| Crystal | Case | Functional | Remark | Overall free-energy barrier ΔG‡ (25 °C, largest climb from the reactants or any earlier minimum) [kJ mol⁻¹] |
|---|---|---|---|---|
| Si–N bond cleavage in the silicon nitride cluster model Si(NH<sub>2</sub>)<sub>3</sub>-NH<sub>2</sub> by HF with H<sub>3</sub>PO<sub>4</sub> in aqueous solution | reactants plus 3 explicit H2O, preformed etchant complex conc. 1 M, associative mechanism, alt. to lowest path found | r2SCAN-D4/SMD//B3LYP-D4 | this method missed its lab check; rough, as a constrained structure stands in for a saddle; ωB97M-V's Si-N barriers are far below those from measured etch rates | 37.7 |